Compound  Space group  Case  Functional  Remark  Result
an O vacancy in amorphous InGaZnO4 of low density (5.53 g/cm³)  -  mean over samples  HSE06 (relaxed in HSE06) + transition-state theory with r²SCAN prefactors  a learned potential made the glass; not checked against measurements  log10 of the defect's diffusivity in cm²/s (charge +2, at 100 °C) -20.6; log10 of the defect's diffusivity in cm²/s (charge +2, at 200 °C) -16.6; log10 of the defect's diffusivity in cm²/s (charge +2, at 300 °C) -14.0; log10 of the defect's diffusivity in cm²/s (charge +2, at 400 °C) -12.2
amorphous HfO₂ surface with an OH density of 6.7 nm⁻²  -  reaction O-H* + Ru(EtCp)2 → O-Ru(EtCp)* + EtCpH (Ru(EtCp)2 = bis(ethylcyclopentadienyl)ruthenium) at a full inhibitor layer of acetylacetone (enol) (bound by Hacac + OH* → C5H7O2* + H2O; 3.3 per nm²), supercell area of 1.19 nm²  HSE06-D3(BJ)//r²SCAN+rVV10  not checked against measurements; a surface atom is drawn up, over an unknown barrier; one patch of a glass that a learned potential made  reaction energy (from the separated reactants to the adsorbed products) 3.46 eV; reaction energy (from the separated reactants to the separated products) 4.13 eV
α-cristobalite-type SiO₂(101) with 4.9 CH₃/nm² attached to surface silicon atoms  -  F atom (in F2N; bonded to N; one of 2 alike) of reacted NF3 (split into CH3F2N (with CH3 from the slab, with no bond to the surface) and F (on Si)), coverage 0.61 × 10¹⁴ cm⁻²  r²SCAN ΔSCF on r²SCAN+rVV10 geometries  not checked against measurements; other products may be lower  core-level F 1s binding-energy shift (relative to F bonded to N in gaseous NF3) -2.82 eV; initial-state part of the F 1s shift (relative to F bonded to N in gaseous NF3) -1.71 eV; final-state (screening) part of the F 1s shift (relative to F bonded to N in gaseous NF3) -1.11 eV
cyclo[CCH(O)CHCHCHCH]* → cyclo[CCH(O)CCHCHCH]* + H* on Mo(111)  -  -  r²SCAN+rVV10//rev-vdW-DF2  not checked against measurements  reaction energy (each species adsorbed separately) -0.17 eV
diamond cubic Si  Fd-3m  Sn on Si's site next to Zn on Si's site, charge -1, spin 1/2, about C3v symmetry, nucleus: Si with 4 Si at 2.35 to 2.36 Å, 5.99 Å from the atom with the most spin, mean of 3 alike  hybrid DFT (HSE06)  the isotropic part lacks core polarization  principal ²⁹Si hyperfine value (smallest in size) -6.51 MHz; principal ²⁹Si hyperfine value (middle in size) -6.84 MHz; principal ²⁹Si hyperfine value (largest in size) -11.9 MHz
tetragonal TaAl₃  I4/mmm  tantalum on the aluminum site (Ta_Al), D022, mult. 4, site sym. -4m2  DFT (r2SCAN)  -  relaxation volume (108-site supercell) 7.0 Å³; Bader charge of the antisite Ta atom -0.34 e
wurtzite AlN with 8.33% In on the cation sublattice  -  uniform switching path through layered-hexagonal, (0001) film, ε_biax = +3%, one quasirandom Al₄₄In₄N₄₈ cell  r²SCAN+rVV10  -  mean travel of the anions relative to the cations 1.088 Å; effective charge of an anion over its travel -3.05 e
process CHFI₂(g) + e⁻ → CHFI(g) + I⁺(g) + 2e⁻  -  -  ωB97M-V//ωB97X-D3(BJ)  -  thermochemical threshold energy at 0 K 12.36 eV
the gas-phase reaction SiBr2(CH3)2 → SiBr(CH3)2 + Br  -  -  PBE0-D3(BJ)  not checked against measurements  reaction enthalpy at 298 K 394.0 kJ/mol; reaction entropy at 298 K and 1 bar 146 J/(mol K)
(2×2)-O/Ru(0001) (0.25 ML, hcp hollow)  -  Cl atom (bonded to Ti, and to 3 Ru of the surface) of intact adsorbed TiCl4, coverage 0.99 × 10¹⁴ cm⁻²  RPBE ΔSCF on r²SCAN+rVV10 geometries  not checked against measurements; partly dissociated, with a bond stretched by over 18%; at best metastable, as a reacted form is lower; a bond of the surface opens  core-level Cl 2p3/2 binding-energy shift (relative to Cl bonded to Ti in gaseous TiCl4, after adding the adsorbate-free surface's work function) -1.99 eV
alpha-Al₂O₃  R3̄c  interstitial carbon (Cᵢ), charge +1, spin 1/2, about C1 symmetry, nucleus: Al with 6 O at 1.82 to 2.11 Å, 2.77 Å from the atom with the most spin  DD-PBE0 on HSE06 geometries  this charge is never the stable one; the isotropic part lacks core polarization  isotropic ²⁷Al hyperfine coupling a 27.4 MHz; axial ²⁷Al hyperfine coupling b (A∥ = a + 2b) 1.81 MHz
(0001)-oriented β-Si₃N₄ with surface concentrations of 6.0 × 10¹⁴ NH₂/cm² and 6.0 × 10¹⁴ NH/cm²  -  Hf atom (in C2H10HfN3; bonded to 3 N, and to 3 N of the surface) of the adsorbed product of the step N-Hf(NH2)(NMe2)2* + NH3 → N-Hf(NH2)2(NMe2)* + HNMe2 (earlier: Hf(NMe2)4 binds at N-H and loses NMe2 as HNMe2, then NH3 replaces the grafted group's NMe2 with NH2, releasing HNMe2), coverage 0.67 × 10¹⁴ cm⁻²  r²SCAN on r²SCAN+rVV10 geometries  the product may have lower forms  Bader charge of Hf (ground state) 2.44 e; Bader charge of Hf (with the core hole, counting its charge) 2.47 e; adsorbate's gain of Bader electrons with the core hole (which overstates the charge transfer) 0.38
wurtzite-structure ZnO with 4.17% cation-site occupancy by titanium and 4.17% charge-compensating metal-site vacancies  -  zero stress, one Zn₄₄Ti₂O₄₈ special quasirandom structure (SQS)  DFT-PBEsol  not checked against measurements  longitudinal sound speed along c at open circuit 5.98 km/s
the reaction chain-C6* → CCCCC* + C* on Al-terminated θ-CuAl2(001)  -  chain-C6: a chain of bare carbon atoms  r²SCAN+rVV10//rev-vdW-DF2  not checked against measurements; the surface itself rearranges  reaction energy (each species adsorbed separately) -0.02 eV
CH₃C(C)CH₂* dissociation to CH₃C(C)CH* + H* on the NiAl(110) surface exposing both Al and Ni  -  -  optB88-vdW//rev-vdW-DF2  not checked against measurements  reaction energy (each species adsorbed separately) 0.19 eV
clean TiN(100) surface  -  Cl atom (bonded to Ti of the surface) of adsorbed atomic Cl, coverage 0.86 × 10¹⁴ cm⁻²  PBEsol ΔSCF on r²SCAN+rVV10 geometries  its lab check passed, but had no case like this  core-level Cl 2p3/2 binding energy (from the Fermi level, calibrated to one measured line) 198.07 eV
He–Au pair (neutral atoms, isolated)  -  lowest-energy electronic state found  scalar-relativistic r²SCAN  -  highest occupied orbital energy (0.8 Å apart) -3.68 eV; highest occupied orbital energy (0.9 Å apart) -3.87 eV; highest occupied orbital energy (1 Å apart) -4.11 eV; highest occupied orbital energy (1.1 Å apart) -4.38 eV; highest occupied orbital energy (1.2 Å apart) -4.67 eV; highest occupied orbital energy (1.3 Å apart) -4.93 eV
clean RuAl(110) surface  -  surface Ru atom (bonded to 6 Al and 4 Ru, and to Cl and Nb of the adsorbate; 0.2 Å above the adsorbate-free surface's top heavy atom) beside reacted NbCl5 (split into Cl3Nb (on Al and Ru) and 2 × Cl (on Al and Ru)), coverage 1.00 × 10¹⁴ cm⁻²  r²SCAN on r²SCAN+rVV10 geometries  other products may be lower  Bader charge of Ru (ground state) -1.54 e; Bader charge of Ru (with the core hole, counting its charge) -1.41 e
clean Ir(111) surface  -  F atom (bonded to Ir of the surface; one of 2 alike) of the adsorbed product of the step WF5* → WF4* + F* (earlier: WF6 dissociates at its bond to F), coverage 0.98 × 10¹⁴ cm⁻²  r²SCAN on r²SCAN+rVV10 geometries  the product may have lower forms  Bader charge of F (ground state) -0.55 e; Bader charge of F (with the core hole, counting its charge) 0.01 e; adsorbate's gain of Bader electrons with the core hole (which overstates the charge transfer) 0.51
a free-standing (010) film of 6 cation layers cut from antipolar orthorhombic (Pbca) ZrO2  -  indexed on a 10.1 × 5.3 × 5.1 Å cell, with 5 H2O taken up on each face per 51 Å² cell  one-shot HSE06 on r²SCAN+rVV10 orbitals and geometries  not checked against measurements; some molecules are loosely bound and turn easily; sensitive to the arrangement of H; the k-mesh can miss a band edge  ionisation energy (mean of both faces) 7.39 eV; electron affinity (mean of both faces) 1.77 eV; calculated band gap (counting any surface states) 5.62 eV
cleavage by aqueous HF of the Ta–N bond in a TaO(OH)₂-NHTaO(OH)₂ cluster modeling the oxidized surface of tantalum nitride  -  pathway with the entering group first bound to the metal, at 1 M etchant with 3 more explicit waters  r²SCAN-D4/SMD//B3LYP-D4  this method missed its lab check; B3LYP-D4 and ωB97M-V disagree, so the saddle may be misplaced; a lower path may exist; the metal has fewer neighbors than in many solids, so may react far more easily than its film; the metal may hold too few waters; ωB97M-V's barriers on metals are below measured ones; forms with a further bridge, which can be much lower, were left out  Gibbs energy barrier at 25 °C (largest rise from the reactants or any minimum reached first) 142.7 kJ/mol; log10 of the Eyring rate per bond in s⁻¹ (25 °C, 1 mol/L of etchant) -12.2
amorphous HfF4  -  reaction Hf* + 4 F* + HCl(g) → Hf vacancy + HfF3Cl(g) + HF(g) at a top Hf atom (originally bonded to 6 F), 1.39 nm² cell  RPBE//r²SCAN+rVV10  r2SCAN+rVV10 missed its lab check on which materials etch; one site of one small amorphous model  overall reaction energy per atom removed 0.92 eV
interstitial C near the interface of SiO2 on 4H-SiC(11-20)  -  0.9 Å into the 4H-SiC from interface 1, bonded to 1 C + 2 Si at charge +2, bonded to 1 C + 3 Si at charge -2  TASK  one site in one model; a lower state of another sort isn't counted; the defect moves or rebonds away from this site; not converged with the cell's size; the same calculation in HSE06 missed its lab check  effective correlation energy U (charge -1) -0.26 eV
tetragonal NbAs  I4₁md  slip along [100] on the (010) plane, slip between atomic layers separated by 1.73 Å  DFT (r2SCAN)  not checked against measurements  unstable stacking fault energy (also relaxed sideways) 2040 mJ/m²; fraction of the slip at the energy's maximum (also relaxed sideways) 0.42
amorphous In-Ga mixed oxide with a molar In-to-Ga ratio of 2:1  -  Ga atom (bonded to 5 O; 3.06 Å from the defect) at an O vacancy holding one H (charge +1; as H on metal; the missing O was bonded to 2 In and 1 Ga; nearest metals In at 2.0 Å, In at 2.1 Å, Ga at 2.8 Å, In at 3.1 Å and Ga at 3.2 Å)  LAK on r²SCAN geometries  such values missed their lab check; a learned potential made the glass; includes a lasting rearrangement of the glass  quadrupole coupling C_Q of ⁷¹Ga -8.2 MHz